{"formula": "V12GaCoRh2", "sg": "Fm-3", "xc": "MS-PBEl", "mean density of states in a window of roughly ±0.4 eV centred on EF [states/eV per atom]": 1.019}
{"formula": "orthorhombic Ag2SnS2Te", "sg": "Cmc21", "xc": "HSE06", "enthalpy of formation [eV per atom]": -0.28}
{"formula": "Na2IrO4", "sg": "C2/m", "case": "(001) surface, 15.7 Å film", "xc": "TASK", "magnetization M [μB/atom]": 0.14}
{"formula": "monoclinic MnCu2O5", "sg": "C2/m", "case": "neutral manganese-on-copper antisite (MnCu) (4-fold site), 32-atom supercell", "xc": "r2SCAN+rVV10", "mean density of states in a window of roughly ±0.4 eV centred on EF [states/eV per atom]": 0.250, "spin polarization around the Fermi energy [%]": 64.67, "net spin magnetisation per cell [Bohr magnetons]": 7.995, "largest atomic spin magnetic moment [Bohr magnetons]": 2.801}
{"formula": "LaAlGe", "sg": "P63/mmc", "case": "Si substituting for Al, 1 in 12", "xc": "LDA", "remark": "doubtful: it includes the strain energy of another functional's geometry", "substitution energy [eV]": 0.37}
{"formula": "hexagonal Mn3N(11-20) surface", "sg": "P-6m2", "case": "6.4 Å slab", "xc": "PBEsol", "remark": "doubtful", "electron work function [eV]": 4.12}
{"formula": "V2Ru", "case": "(0001)-cut slab, ~13 Å thick ({111} of the parent cubic lattice), outermost V replaced by Nb", "xc": "r²SCAN", "calculated band gap [eV]": 0.00}
{"formula": "cubic Fr2NiCl6(110) surface", "sg": "Fm-3m", "case": "14.5 Å slab", "xc": "r²SCAN", "ionization energy [eV]": 6.93}
{"formula": "tetragonal Ta2Ru(110) surface", "sg": "P4/mmm", "case": "9.0 Å slab", "xc": "r2SCAN+D3(BJ)", "electron work function [eV]": 4.54}
{"formula": "Sc2IrCo", "sg": "Fm-3m", "xc": "PBEsol+SOC", "magnetization M [μB/atom]": 0.06}
{"formula": "monoclinic YPdGe2", "sg": "P21/m", "case": "hafnium on the yttrium site (HfY), on 1 of 8 sublattice sites", "xc": "N12", "remark": "doubtful: it includes the strain energy of another functional's geometry", "substitution energy [eV]": 1.24}
{"formula": "tetragonal MgCuAgTiS4", "sg": "I-4", "xc": "PBEsol", "vt (polycrystal) [km/s]": 2.022, "Debye temperature (elastic) [K]": 248.9}
{"formula": "hexagonal Ta4AlC3", "sg": "P63/mmc", "xc": "HSE12", "mean density of states in a window of roughly ±0.4 eV centred on EF [states/eV per atom]": 0.251}
{"formula": "cubic IrPdCuGa", "sg": "F-43m", "xc": "r2SCAN+SOC", "mean density of states in a window of roughly ±0.4 eV centred on EF [states/eV per atom]": 0.405}
{"formula": "hexagonal RuIr(11-20) surface", "sg": "P-6m2", "case": "4.1 Å slab", "xc": "PBEsol", "specific surface energy [J/m2]": 3.54}
{"formula": "Zr6PdIn", "sg": "I4/mmm", "case": "(100) surface, 8.8 Å film", "xc": "PET-OMat-S (machine-learned potential)", "specific surface energy [J/m2]": 1.36}